DFT results

V2TaIr (P4_2/mmc) by hybrid DFT (HSE06) -> computed energy gap 0.00 eV
In4Ga3P3As4 (R3m) by hybrid DFT (HSE06) -> mean atomic volume 24.9 Å3/atom
AgPd3Al3 (Imm2) by PET-OMAD-S (machine-learned potential) -> Hill shear modulus 35.92 GPa, Young's modulus (Voigt–Reuss–Hill average) 98.70 GPa, max. Γ phonon freq. (computed cell) 332.9 cm⁻¹, mixing energy relative to Ag4Al3 and Pd4Al3 in the Immm structure -43.33 meV per atom, Poisson's ratio (Hill) 0.374, longitudinal wave velocity of the polycrystalline aggregate 4.689 km s⁻¹
ordered Cd0.4Hg0.6Se (R3m) by hybrid DFT (HSE06) -> computed energy gap 0.34 eV
SiGeCl4 (Pmn21), +3% biaxial strain in the (100) plane by PET-OMat-S+D3(BJ) (machine-learned potential) -> E_strained − E_unstrained 2.358 meV per atom, average in-plane stress (tensile positive) 0.396 GPa
Mn4Pd3Ni (P4/mmm) by hybrid DFT (HSE06) -> mean atomic volume 14.9 Å3/atom
In3PSb2 (P3m1) by OFR2 -> density of states within about 0.2 eV of the Fermi energy 0.044 states/eV per atom
Ag2HgHfSTe3 (Cm) by DFT (r2SCAN) (remark: without LO-TO splitting) -> ω_max(Γ) 357 cm⁻¹
ordered GaP0.8Sb0.2 (R3m), at 1.5 GPa by DFT (PBEsol) -> mean atomic volume 21.3 Å3/atom
YCuAu4 (R3m) by WC -> computed energy gap 0.00 eV
ordered Si0.5Sn0.5 (Imm2) by PBEsol on HSE06 bands+SOC (remark: doubtful) -> directionally averaged electron mobility at 300 K 3214 cm2/V·s, μ_n (∥ stress, 300 K) 4140 cm2/V·s
NaInAs2O7 (C2) by SevenNet-l3i5 (machine-learned potential) -> E_f -1.45 eV per atom